Calculations on the (100) facet of monoclinic Fe<sub>2</sub>Pd<sub>8</sub>Sb (C2/m) (6.7 Å thick) with HSE03 yield a computed band gap of 0.00 eV.
With r2SCAN, we obtain for the Si<sub>S</sub> defect in zincblende CdS (1/16 substitution) a substitution energy of 4.63 eV.
Calculations on the neutral V<sub>Sn</sub> defect in triclinic SnGe<sub>5</sub>C<sub>2</sub> (P1) (pure-element reservoirs, 32-atom supercell) with r2SCAN yield a formation energy of 2.76 eV.
With r2SCAN, we obtain for a neutral Ir vacancy (site 3 of 4) in Sc2ZrIr9 (P4/mmm) (24-atom cell) a density of states within about 0.4 eV of the Fermi level of 0.832 states/eV per atom.
Calculations on orthorhombic ScZrRuIr (Imm2) with r2SCAN yield a bulk modulus of 187 GPa.
Calculations on the neutral Si<sub>Ni</sub> defect in orthorhombic TaNiSi (Pnma) (pure-element reservoirs, 24-atom supercell) with r2SCAN yield a formation energy of 1.24 eV.
Calculations on hexagonal Ti<sub>2</sub>Sn (P6<sub>3</sub>/mmc) with r2SCAN yield a lattice constant a of 4.734 Å, a lattice constant c of 5.623 Å, a density of 6.526 g/cm³, a mean distance to the nearest neighbour of 2.759 Å and a mean distance from Ti to its 11 nearest neighbours of 2.979 Å. As measured, Ti2Sn (P63/mmc) has a = 4.65 Å (hP6).
With HSE06, we obtain for the (11-20) facet of trigonal YCu<sub>2</sub>As<sub>2</sub> (P-3m1) (8.1 Å thick) a density of states within about 0.2 eV of the Fermi level of 0.364 states/eV per atom.
With r2SCAN+SOC, we obtain for a neutral Au vacancy in Ca3LaAu4 (Im-3m) (32-atom cell, from the pure elements) (remark: doubtful: it includes the strain energy of another functional's geometry) a formation energy of 1.55 eV.
Calculations on the (11-20) facet of trigonal Ni<sub>2</sub>Au<sub>3</sub>CuSn<sub>6</sub> (P-31m) (7.2 Å thick) with PBEsol yield a surface energy of 0.96 J/m².
Calculations on the O<sub>As</sub> defect in tetragonal InGa<sub>4</sub>P<sub>3</sub>As<sub>2</sub> (I-4m2) (1/6 substitution) with SevenNet-l3i5 (machine-learned potential) yield a substitution energy of -1.31 eV.
With MS-B86bl, we obtain for the neutral Ga<sub>Se</sub> defect (next to 2 Ga and 2 In) in rhombohedral In<sub>3</sub>Ga<sub>3</sub>Se<sub>8</sub> (R-3m) (pure-element reservoirs, 28-atom supercell) (remark: doubtful: it includes the strain energy of another functional's geometry) a formation energy of 0.95 eV.
With PET-OMat-S (machine-learned potential), we obtain for orthorhombic TiCu<sub>2</sub>Ag<sub>6</sub> (Immm) a bulk modulus of 99 GPa.
Calculations on tetragonal ZrTaNbN (P4mm) with vdW-DF yield a density of states within about 0.4 eV of the Fermi level of 0.714 states/eV per atom.
With HSE06, we obtain for Nb3Cu (Pm-3n) a computed band gap of 0.00 eV.
With PBEsol, we obtain for the Cu<sub>Ru</sub> defect in marcasite-type RuN<sub>2</sub> (1/8 substitution) a density of states within about 0.4 eV of the Fermi level of 0.449 states/eV per atom.